Calculations on the ligand transfer F* + AlCl2(CH3) → Cl* + AlFCl(CH3), which hands Cl to a top Mg atom (originally bonded to 5 F) on MgF2(110) (1.58 nm² cell) with r2SCAN+rVV10 yield a zero-point energy contribution to the adsorption energy prior to reaction of 0.04 eV. With r2SCAN+rVV10, we obtain for the reaction Si-H* + SiH(NMe2)3 → Si-SiH(NMe2)2* + HNMe2 (ligand exchange on a hydrogen-ended surface) on Si(111) with all top-layer Si atoms singly H-terminated (calculated in a cell of 1.15 square nanometers) a zero-point vibrational energy (ZPVE) correction to the adsorption energy prior to reaction of 0.01 eV and a zero-point energy correction to the reaction energy (separated reactants to separated products) of 0.06 eV. With r2SCAN+rVV10, we obtain for the etch step *HfBr + HBr(g) → *HfBr-Br + H (on 1 O), where Br is shared with Hf (HBr splitting its H-Br bond; once the site has reacted with 1 HBr) on clean m-HfO2(001) (simulation cell with a 1.06 nm² cross-section parallel to the surface) (remark: the surface is metastable, as it has a lower form) a zero-point energy contribution to the adsorption energy prior to reaction of 0.05 eV and a zero-point contribution to the reaction energy, referenced to the separated reactants and taken to the product of 0.17 eV. With r2SCAN+rVV10, we obtain for the reaction AlMe2(OiPr) → AlMe(OiPr)* + Me* (dissociative adsorption) on bare Ta(110) (1.23 nm² cell) a ZPE contribution to the adsorption energy of the precursor state before reaction of -0.01 eV and a ΔE_ZPE of the product state, referenced to the separated reactants of -0.04 eV. With r2SCAN+rVV10, we obtain for the reaction Si(SiH3)4(g) + H* → Si(SiH3)3* + SiH4(g) (exchange with a surface group; the two bonds swap partners) at a surface Ge atom on H-passivated Ge(110) (cell cross-section 1.36 nm² parallel to the surface) a ZPE contribution to the adsorption energy of the precursor state before reaction of 0.00 eV and a zero-point energy correction to the reaction energy from the separated reactants to the separated products of -0.03 eV. With r2SCAN+rVV10, we obtain for the reaction Mg-O-H* + Zr(NMe2)4 → Mg-O-Zr(NMe2)3* + HNMe2 (next cycle's ligand exchange; following O-H* + MgCp2 → O-Mg(C5H5)* + CpH and then O-Mg(C5H5)* + H2O → O-Mg(OH)* + CpH; the grafted Mg is bonded to two O and one OH of the surface) on α-cristobalite SiO2(101) with 4.9 single silanols per nm² (1.63 nm² cell) (remark: includes a rearrangement of the surface; the starting surface has a lower form) a zero-point vibrational energy (ZPVE) correction to the adsorption energy prior to reaction of 0.04 eV. Calculations on the ligand transfer F* + SiHCl(CH3)2 → Cl* + SiHF(CH3)2, which hands Cl to a top Li atom (originally bonded to 5 F) on (100) facet of LiF (simulation cell with a 1.18 nm² cross-section parallel to the surface) with r2SCAN+rVV10 yield a zero-point energy contribution to the adsorption energy prior to reaction of 0 eV.